Simulation summary

With EAM (force field), we obtain for hcp Au (uniaxially strained by +0.5% along [11-20]) a strain energy per atom of 0.117 meV/atom and a tension-positive uniaxial stress of 0.436 GPa.